DFT results

- substitutional tin impurity on a host site 0.7 Å below the stepped (321) face of molybdenum: rev-vdW-DF2 (remark: this method missed its lab check on pure metals; run without spin, though it may be magnetic) E_sub (Sn replacing Mo, solid α-Sn and solid Mo references) -1.48 eV, impurity segregation energy, E(this site) − E(same site type 4.0 Å deep) -2.20 eV